First-principles data

compound; symmetry; theory; result
LaAu2As2; I4/mmm; r²SCAN; "first-neighbor distance r(As–As) 2.68 angstrom; d_NN(Au–As) 2.72 angstrom; d_NN(La–As) 3.25 angstrom"
K3La(BO3)2; Pnnm; r²SCAN; volume per atom 16.0 A^3/atom